{"compound": "MoSSe", "space_group": "Cm", "method": "PBE+D3(BJ)", "unit-cell edge length a [Å]": 25.45, "unit-cell parameter b [Å]": 3.212, "c-axis length [Å]": 5.559}
{"compound": "TaNbMo2Al12", "space_group": "Pmmm", "system": "nickel atom occupying an aluminum lattice site (site 2 of 6), 4.17% Ni", "method": "DFT-PBEsol", "unit-cell edge length a [Å]": 3.790, "unit-cell parameter b [Å]": 7.577, "c-axis length [Å]": 8.393, "average bond length at the dopant site (12 nearest neighbors) [Å]": 2.740, "volumetric strain based on volume per atom [%]": -1.142}
{"compound": "La6In2CO", "space_group": "P4/mmm", "system": "N substituting for O, 1 in 4", "method": "DFT-PBE", "unit-cell edge length a [Å]": 5.175, "c-axis length [Å]": 10.37, "average bond length at the dopant site (6 nearest neighbors) [Å]": 2.563, "volumetric strain based on volume per atom [%]": 0.307}
{"compound": "4H-ZnS", "space_group": "P6_3mc", "method": "DFT-PBEsol", "unit-cell edge length a [Å]": 3.780, "c-axis length [Å]": 12.37, "measured": "a = 3.814, c = 12.46 Å (4H)"}